Calculated properties

AlCoH2O4 (space group Cm) by rVV10 (remark: doubtful: two programs disagree under rVV10) → orientationally averaged effective hole mass (harmonic average) 3.749 m_e
As3Ca4Na4P (space group P-43m) by GGA-PBEsol → Hill-averaged shear modulus GH 22.84 GPa, VRH-averaged elastic modulus E 56.68 GPa, maximum phonon frequency at Γ (simulation cell) 244.7 cm^-1, alloy formation enthalpy from the F-43m parent compounds NaCaP and NaCaAs 1.393 meV/atom, VRH Poisson's ratio 0.241, longitudinal acoustic velocity (polycrystalline average) 5.031 km/s
Hf2Zr2C (hafnium zirconium carbide) (space group P-3m1) by r2SCAN+rVV10 → mean atomic volume 19 Å³ per atom
intermetallic Ti4IrAu (space group P4/mmm) by TM → density of states within about 0.2 eV of the Fermi energy 0.479 states/eV per atom
Cd3SSe3Sn (space group R3m), under 1.5 GPa by HSE → mean atomic volume 23 Å³ per atom
SnI3 (tin iodide) (space group C2/m) by r2SCAN+D3(BJ) → mass density 4.251 g/cm^3, nearest-neighbor distance averaged over all atoms 2.691 Å, a-axis length 7.446 Å, cell parameter along the b axis 12.90 Å, lattice parameter c 8.463 Å, interaxial angle β in the conventional cell 106.3 degrees
SSeTe2Zr2 (space group P3m1), +0.5% uniaxial deformation along [11-20] by HSE06+D3(BJ) → density of states within about 0.2 eV of the Fermi energy 0.108 states/eV per atom, strain energy 0.174 meV/atom, uniaxial normal stress (compression negative) 0.430 GPa
Ce3InN (space group Pm-3m) by GGA-PBEsol → mass density 8.023 g/cm^3, nearest-neighbor distance averaged over all atoms 2.623 Å, a-axis length 4.844 Å, mean bond length between the In site and its 12 nearest neighbours 3.425 Å; vs experiment: a = 5.047 Å (cubic)